First-principles data

DFT-HSE06 run on Sr3WN4 (Pmn2_1) finished: theoretical band gap = 3.13 eV